DFT results

At the r²SCAN level, interstitial O near the interface of SiO2 on Si0.75Ge0.25(110) strained to Si (3.3 Å into the amorphous SiO2 from interface 1, bonded to 2 Si at charge 0, bonded to 2 Si at charge -2) (remark: one site in one model; shallow levels aren't counted; its rebonding leaves an atom further out short of a bond) shows a thermodynamically stable charge state for E_F at the Si0.75Ge0.25 valence band maximum of 0.00 e and an equilibrium charge state with E_F at the conduction band edge of Si0.75Ge0.25 of -1 e.